DFT results

The reaction O-SbCl2* + H → O-SbCl* + HCl (ligand's removal by a hydrogen atom; following O-H* + SbCl3 → O-SbCl2* + HCl; the grafted Sb is bonded to one O of the surface) on α-cristobalite SiO2(101) with 4.9 single Si-OH groups per nm² (1.63 nm² supercell) was studied in ωB97M-V//r²SCAN+rVV10 (remark: not checked against measurements), where its adsorption energy before reaction (negative if bound) equals 0.04 eV, its reaction energy (from the separated reactants to the separated products) equals -0.75 eV, its reaction energy (from the separated reactants to the separated products, at the best site found) equals -0.90 eV, its reaction energy (from the separated reactants to the adsorbed products, before desorption) equals -1.12 eV and its desorption energy of the gaseous product equals 0.36 eV.